DFT results

[r2SCAN meta-GGA] CaPtSn (space group F-43m): formation energy = -0.81 eV/atom
[r2SCAN meta-GGA] CaGe(BO3)2 (space group R-3): formation energy = -2.60 eV/atom
[r2SCAN meta-GGA] Al₂BeSiN₄ (space group Pc): formation energy = -1.50 eV/atom
[r2SCAN meta-GGA] AuCu₃Tc₄Sc₈ (space group Pm3̄m): formation energy = -0.32 eV/atom
[r2SCAN meta-GGA] Al₂Ga₂Y (space group I4/mmm): formation energy = -0.44 eV/atom
[r²SCAN+rVV10] InAgTeSe (space group Pna2₁): formation energy = -0.40 eV/atom
[r²SCAN+U] TiPt₂O₆ (space group Pnnm): formation energy = -1.57 eV/atom
[r2SCAN meta-GGA] Al₄Mg₂Ca₃Si₄P₂ (space group P3̄m1): formation energy = -0.61 eV/atom